Simulation summary

Calculations on a Hf atom (bonded to 5 O at 1.98 to 2.34 Å and 1 H at 1.99 Å; bonded to the added H; 1.3 Å into the orthorhombic Hf0.5Zr0.5O2 from the interface) at an O vacancy with added 2 H (charge -2; 0.1 Å into the amorphous SiO2 from the interface) in a stack of (100)-oriented orthorhombic Hf0.5Zr0.5O2 on amorphous SiO2 with HSE06 ΔSCF (remark: atoms' shifts narrowly missed their lab check; one small model of the interface; the alloy is an ordered stand-in; the frozen core made Hf's shifts 21% too large in test molecules) yield a core-level Hf 4f binding-energy shift (relative to the same atom without the defect) of -1.22 eV.
With rev-vdW-DF2, we obtain for an ordered monolayer of the phosphonic acid C12H24F3O3P (R-PO(OH)2 → RPO3H* + ½ H2, R = 12,12,12-trifluorododecyl) on clean silver (111) surface (remark: not checked against measurements; a small difference, which magnifies errors) a reaction energy per added molecule (on going from 3.47 to 3.97 per nm², negative if favourable) of -2.6 eV and a reaction energy per added molecule (on going from 3.97 to 4.63 per nm², negative if favourable) of -1.5 eV.
With HSE06 on r2SCAN geometries, we obtain for Si-doped Zn2SnO4 (P4122), 12.5% Si_Zn, 3.1×10²¹ cm⁻³ (uncharged dopants in a regular array, each next to 4 oxygen atoms, r2SCAN lattice as before doping, point symmetry 1 at the dopant, SOC ignored) (remark: not checked against measurements; the host is distorted throughout the cell) a computed mean energy of the impurity band in the gap (above the valence band edge) of 2.76 eV, a computed bottom of the impurity band in the gap (above the valence band edge) of 1.83 eV, a computed top of the impurity band in the gap (above the valence band edge) of 3.00 eV, a filling of the impurity band in the gap of 100 %, a share on Si of the impurity band in the gap of 2 % and a share on Si's neighbors of the impurity band in the gap of 17 %.
Calculations on a single Pb adatom on Si(100)-(2×1), with one Cl on each dimer atom with transition-state theory on r2SCAN+rVV10 (remark: this method missed its lab check on barriers; the adatom is metastable, as it's lower once it enters or rearranges the surface; may depend on the cell and k-mesh) yield a rate per path of hopping in the easiest direction (25 °C) of 0.0019 s⁻¹, a rate per path of hopping in the easiest direction (100 °C) of 1.7 s⁻¹, a rate per path of hopping in the easiest direction (250 °C) of 4100 s⁻¹ and a rate per path of hopping in the easiest direction (400 °C) of 300000 s⁻¹.
Calculations on an α-In2Se3-type monolayer of In2SeTe2 (Se-In-Te-In-Te from the bottom) (ref. polar phase with the 4-coordinated metal on the bottom, reversed-polarization state, fully relaxed lattice) with DFT (LDA) (remark: not checked against measurements; rough, as the gap is nearly or fully closed; the gap closes away from the polar form, so it's sensitive to the k-mesh) yield an energy relative to the polar form of 18.65 meV per 5-atom cell.
With DD-PBE0 on HSE06 geometries, we obtain for the Sc–N complex (Sc_Zr–N_O) in baddeleyite (ZrO2) (charge +1, spin 1/2, on the O site with 3 Zr at a mean 2.09 Å, about C1 symmetry, nucleus: Zr with 6 O at 2.06 to 2.27 Å and 1 N at 2.25 Å, 2.25 Å from the atom with the most spin) a quadrupole coupling eQVzz/h of ⁹¹Zr of 20.8 MHz and a net spin on the atom (in its Voronoi cell) of -0.004 electrons.
With rev-vdW-DF2, we obtain for the reaction Si2H6* → SiH3SiH2* + H* on Si-terminated C54-TiSi2(111) precovered with 5.9 I per nm² (1.36 nm² cell) (remark: this method missed its lab check on clean surfaces' barriers; the layer has a lower arrangement that the search missed; the surface itself rearranges; the layer rearranges into a higher form than its reference, and a lower one may exist; any barrier to entering the layer is left out) an energy of the transition state relative to the gas-phase reactant of 0.24 eV.
With HSE06 on r2SCAN geometries, we obtain for an O atom (bonded to 1 Ga and 2 Zn; 3.43 Å from the defect) at interstitial H (charge -1; as H on metal; nearest metals Zn at 1.7 Å, Zn at 1.7 Å, Zn at 3.1 Å, Zn at 3.1 Å and Zn at 3.3 Å) in amorphous In-Ga-Zn oxide (In:Ga:Zn = 1:3:6) (remark: such values missed their lab check; a learned potential made the glass; usually not the lowest form at this charge) a quadrupole coupling C_Q of ¹⁷O of 5.17 MHz.
Calculations on V_S with NH added near the interface between amorphous HfO2 and monolayer WS2 (z = 1.5 Å into the WS2 monolayer, with z = 0 at interface 1) with TASK (remark: one site in one model; shallow levels aren't counted; the passivant doesn't stay bonded at the defect; includes a wider rearrangement of the stack) yield a stable charge with the Fermi level at the VBM of monolayer WS2 of 1 e and a stable charge with the Fermi level at the CBM of monolayer WS2 of 0.00 e.
With LAK on r2SCAN geometries, we obtain for an O atom (bonded to 1 In and 2 Ga; 2.95 Å from the defect) (the lower in coupling of 2 such) at an O vacancy holding one H (charge +1; as H on metal; the missing O was bonded to 2 In and 1 Ga; nearest metals Ga at 1.9 Å, In at 2.7 Å, Ga at 3.0 Å, Ga at 3.2 Å and In at 3.2 Å) in In-Ga-O in the amorphous phase (In:Ga at. ratio 1:2) (remark: such values missed their lab check; a learned potential made the glass) a quadrupole coupling C_Q of ¹⁷O of 4.74 MHz.
With LAK on r2SCAN geometries, we obtain for an In atom (bonded to 5 O; 3.09 Å from the defect) at interstitial H (charge -1; as H on metal; nearest metals Ga at 1.6 Å, Zn at 1.8 Å, Ga at 2.8 Å, Ga at 2.9 Å and In at 3.1 Å) in amorphous In-Ga-Zn-O (In:Ga:Zn = 1:4:1) (remark: such values missed their lab check, which had only other elements; a learned potential made the glass; usually not the lowest form at this charge; includes a lasting rearrangement of the glass; the sign means little, as η is near 1) a quadrupole coupling C_Q of ¹¹⁵In of 129 MHz.
With LAK on r2SCAN geometries, we obtain for InGaZnO4 (R3m) with Sc on 11.1% of the Zn sites (1.4×10²¹ cm⁻³) (crystal with Ga and Zn in separate layers, periodic array of neutral dopants, at the undoped r2SCAN lattice, no spin-orbit coupling) (remark: not checked against measurements) a shift of the valence band edge on doping (aligned at the host's cores) of -0.170 eV, a spectral weight kept by the valence band edge of 78 %, a share of the valence band edge on Sc of 0.6 %, a shift of the conduction band edge on doping (aligned at the host's cores) of 0.021 eV, a spectral weight kept by the conduction band edge of 99 % and a share of the conduction band edge on Sc of 0.8 %.
With r2SCAN on r2SCAN+rVV10 geometries, we obtain for an O atom (in C4H13N2OZr; bonded to H and Zr; accepting an H bond from O) of the adsorbed product of the step O-Zr(NMe2)3* + H2O → O-Zr(NMe2)2(OH)* + HNMe2 (earlier: Zr(NMe2)4 binds at O-H and loses NMe2 as HNMe2) on hydroxylated h-La2O3(0001) with 10.0 OH nm⁻² (at a coverage of 0.83/nm²) (remark: one of several forms of this termination; the surface is metastable, as it has a lower form; the product may have lower forms) a Bader charge of O (ground state) of -1.36 e.
With PBE0-D3(BJ)//ωB97X-D3(BJ), we obtain for the gas-phase ligand exchange SnH2(CH3)2 + BH3 → SnH3(CH3) + BH2CH3 (remark: not checked against measurements) an activation enthalpy at 298 K (from separated reactants, singlet path) of 14.5 kJ/mol.
With r2SCAN on r2SCAN+rVV10 geometries, we obtain for reacted RuO4 (split into O2Ru (on W) and 2 × O (on W)) on (110) surface of tungsten with a 2×1 superstructure of oxygen in threefold hollows at half-monolayer coverage (at a coverage of 0.88/nm²) (remark: other products may be lower) a work function with the adsorbate of 5.31 eV.
Calculations on an ordered alloy with Ir substituting for 1 of 16 Ru atoms in Ru in P6_3/mmc, No. 194 (neutral Ru15Ir supercell, space group P-6m2, uniaxial tension along [0001], all other stress components relaxed) with DFT-r2SCAN yield a distance between the Ru-Ru neighbours that the load stretches most (at 10% tensile strain) of 2.893 Å, a distance between the Ru-Ru neighbours that the load stretches most (at 11% tensile strain) of 2.966 Å, a distance between the Ru-Ru neighbours that the load stretches most (at 12.5% tensile strain) of 3.063 Å and a distance between the Ru-Ru neighbours that the load stretches most (at 15% tensile strain) of 3.160 Å.